Calculated properties

Hf2NbS8Zr in Pm, V_S^{×} (site 1 of 8), 24-atom cell, chemical potentials of the pure elements; rVV10; formation energy: 3.2 eV
InNb2Ru3 in P4/mmm, Ru_In^{×}, 24-atom cell, chemical potentials of the pure elements; DFT-PBEsol; formation energy: 2.0 eV
lutetium titanate (Lu2Ti2O7) in C2/m, V_O^{×} (3-fold site), 33-atom cell, chemical potentials of the pure elements; SOGGA (remark: doubtful: it includes the strain energy of another functional's geometry); formation energy: 6.3 eV
GaIn6Sb7 in P1, V_In^{×} (site 2 of 6), 28-atom cell, chemical potentials of the pure elements; r²SCAN+SOC (remark: doubtful: it includes the strain energy of another functional's geometry); formation energy: 2.7 eV
MgZr3N in Cmcm, neutral N interstitial, 30-atom cell, from the pure elements; vdW-DF-cx (remark: doubtful: it includes the strain energy of another functional's geometry); formation energy: -3.5 eV
C4NbTa2Ti in R3m, Nb_Ta^{×} (site 1 of 2), 32-atom cell, chemical potentials of the pure elements; DFT-PBEsol; formation energy: 0.1 eV
KNiRhCl6 in P312, neutral Cl vacancy, 27-atom cell, from the pure elements; PET-OMat-S (machine-learned potential); formation energy: 2.3 eV
Fe2CoNi3 in Cmmm, neutral Co-on-Ni antisite (next to 2 Co, 6 Fe and 4 Ni), 36-atom cell, from the pure elements; DFT-HSE06 (remark: doubtful: it includes the strain energy of another functional's geometry); formation energy: 0.4 eV